With HSE06-D3(BJ)//r²SCAN+rVV10, we obtain for the reaction O-H* + SiMe3Cl → O-SiMe3* + HCl (first ligand exchange) on hydroxylated (101) surface of α-cristobalite SiO2, 4.9 OH nm⁻², all single silanols (1.63 nm² supercell) (remark: not checked against measurements) an E_ads before reaction (negative = bound) of -0.66 eV, a reaction energy from separated reactants to separated products of -0.32 eV, an E_rxn at the most stable site found (separated products vs. separated reactants) of -0.38 eV, an E_rxn with the gaseous product still adsorbed, relative to the separated reactants of -0.60 eV and an E_des of the gaseous product of 0.28 eV.

Calculations on a 180° wall with an (100) wall plane in the polar o-phase (Pca2_1) of ZrO2 (with the tetragonal pattern reversed and the polar layers in register, at -1% biaxial strain across the polar axis) with HSE06 on r²SCAN+rVV10 geometries (remark: not checked against measurements) yield a domain wall formation energy per unit area of 241.3 mJ/m² and a coherent wall-motion barrier per step with O passing through the cation plane of 30.6 mJ/m².

Calculations on a P substitutional on Si paired with a H interstitial in hafnon (hafnium(IV) silicate) (charge-state-specific ground-state geometry) with DD-r²SCAN (remark: not checked against measurements) yield a lowest eigenvalue of the elastic dipole tensor in charge state 0 (positive for lattice expansion) of -4.2 eV, an intermediate eigenvalue of the elastic dipole tensor in charge state 0 (positive for lattice expansion) of 0.6 eV and a largest principal value of the elastic dipole tensor in charge state 0 (positive for lattice expansion) of 3.9 eV.

With rev-vdW-DF2, we obtain for adsorbed CH2CCH on Rh(211) a q_Bader(ads) of -0.41 e, an adsorption-induced work function shift Δφ for a surface area of 1.07 nm² per adsorbate of -0.32 eV and a top harmonic vibrational frequency of the adsorbed species of 2996 cm-1.

Calculations on the breakup of the loosely bound anionic complex AlH3(OH2)⁻ into free H⁻ and neutral AlH2(OH2) in vacuum with ωB97M-V//ωB97X-D3(BJ) (remark: not checked against measurements; the ion is at best metastable; a dipole-bound anion wouldn't show in this basis) yield a ΔE of dissociation at 0 K of 2.93 eV.

With PBEsol (partly with r²SCAN force constants) + T-matrix and Boltzmann transport, we obtain for a Zn substitutional on Ga in wurtzite gallium mononitride (space group P63mc, #186) (charge state -1, free-carrier scattering neglected, defect concentration 1 × 10²⁰ cm⁻³, directionally averaged) (remark: the same calculation in r2SCAN missed its lab check on dopants that give free carriers; the defect's scattering is probably a little low) a lattice thermal conductivity κL at 200 K of 291 W/m-K, a lattice thermal conductivity κL at 400 K of 130 W/m-K and a lattice thermal conductivity κL at 600 K of 84.5 W/m-K.

With LDA, we obtain for perovskite SrTiO3 with 2 substitutional Y_Ti and 1 V_O in 4 formula units (lowest-energy configuration found, zero stress, space group Pm, pseudocubic axes with a ≤ b ≤ c) (remark: not checked against measurements; omits the quantum motion that keeps real SrTiO3 non-polar; includes local shifts around the defects) a site-averaged Ti polar displacement δa of 0.034 Å, an average polar displacement of Ti along b of 0.058 Å, a mean polar displacement Δ_Ti along c of 0.000 Å and a polarization estimated from nominal ionic charges of 2.2 μC cm⁻².

Calculations on interstitial B solute at the symmetric tilt grain boundary of C11b WSi2 with boundary plane (112) and tilt axis [1-10] (solute concentration at the boundary of 1 atom/0.82 nm²) with RPBE (remark: not checked against measurements) yield a change in ideal work of separation per segregant atom, Rice-Wang thermodynamic model, segregant at its most favourable site on either fracture surface (negative if embrittling) of -0.47 eV.